DFT results

| Compound | Symmetry | System | Method | Remark | Result |
|---|---|---|---|---|---|
| (101)-oriented LiKO surface | C2/m, No. 12 | - | HSE06, as a correction to r2SCAN | a learned potential puts a cut that couldn't be used 0.13 J/m² lower | electron affinity by HSE06 -0.20 eV; ionisation energy by HSE06 at the most stable face 3.44 eV |
| ZnMnRbAs$_2$ | I$\bar{4}$m2, No. 119 | - | r²SCAN | - | shear modulus 20 GPa; Young's modulus 49 GPa |
| Sm3Si2B12 | Cmmm | - | r²SCAN | - | bulk modulus 160 GPa |
| NdNa$_5$O$_4$ | Immm, No. 71 | - | r²SCAN | 4f moments left out | net moment 0.0 μB/atom |
| CuBi$_2$LaO$_4$Br$_2$ | Cccm, No. 66 | - | HSE06 | - | calculated band gap 1.9 eV |
| CaHg2O2 | R-3m | - | HSE06 | - | calculated least direct gap 2.37 eV |
| Ti$_5$KSe$_8$ | C2/m, No. 12 | - | r²SCAN | - | density 4.92 g/cm³; energy above competing phases -6 meV/atom; cohesive energy 4.59 eV/atom; states at Fermi level 0.42 per eV per atom |
| RuSr$_{12}$Ge$_3$H$_6$O$_4$ | Im$\bar{3}$, No. 204 | - | r²SCAN | - | bulk modulus 54 GPa |
| NiMo2O7 | P2/c | - | r2SCAN+U+rVV10 | - | volume 11 Å³/atom |
| Zn$_4$HgTe$_5$ | R3m, No. 160 | - | r2SCAN+rVV10 | - | density 6.21 g/cm³; energy above competing phases 13 meV/atom; cohesive energy 2.43 eV/atom |
| Al$_{34}$N$_{36}$H$_6$ | Cm, No. 8 | - | the Wannier-Mott model (on r2SCAN's masses and permittivity) | by the Wannier-Mott model | calculated binding energy of the exciton that the optical gap counts 0.24 eV |
| rhombohedral ScCuO$_2$ | - | - | HSE06 | - | complexity factor of the electrons in HSE06 4.1; electron mass in HSE06, in the lightest direction 0.66 mₑ; electron mass in HSE06, in the heaviest direction 0.82 mₑ; least vertical distance from the electrons' band to the next, near its edge, in HSE06 1.55 eV; assured complexity factor of the electrons in HSE06 4.1; assured density-of-states mass of the electrons in HSE06 1.80 mₑ |
| MgAl4B2O10 | P21/c | - | r²SCAN | - | bulk modulus 228 GPa |
| Hf$_4$U$_2$NaP$_7$ | P$\bar{6}$m2, No. 187 | - | r²SCAN | - | energy of formation -1.3 eV/atom |
| NaRhS2 | P-3m1 | (10-10) surface | r²SCAN | - | surface energy 0.8 J/m2 |
| AgZn2AlO4 | Pmn21 | - | the study of doping limits (r2SCAN, against HSE06's band edges) | - | p-type doping limit above the valence-band top 1.10 eV; n-type doping limit below the conduction-band bottom 0.24 eV; lower doping limit 0.24 eV |
| Zn7Ni8Mn(CN)32 | P-42m | - | r²SCAN | the magnetic order is undecided | net moment 0.1 μB/atom |
| TaO$_5$As | Cc, No. 9 | - | r2SCAN+D4 | - | net moment 0.0 μB/atom |
| triclinic CuWO4 | P-1 | - | HSE06 | - | net moment 0.0 μB/atom |
| W5N6 | P63/mcm | (10-12) surface | r2SCAN+rVV10 | - | work function 4.1 eV |
| MgB2C2 | Pnma | - | r²SCAN | - | volume 7 Å³/atom |
| Zr$_6$Sc$_2$Mg$_2$C$_3$N$_7$ | Pmmm, No. 47 | single copper impurity atom | r²SCAN | - | heat of solution of Cu 3.38 eV; heat of solution of Cu at saturation 3.52 eV; change of volume by one atom of Cu 1.2 Å³; excess of the heat at saturation over that from the element 0.14 eV |
| wurtzite MnO | P63mc | (10-10) surface | r²SCAN | - | adsorption energy of whole H2 in r2SCAN -0.13 eV |
| Al$_{18}$InAu$_{17}$S$_{36}$ | Amm2, No. 38 | - | HSE06 | - | net moment 0.0 μB/atom |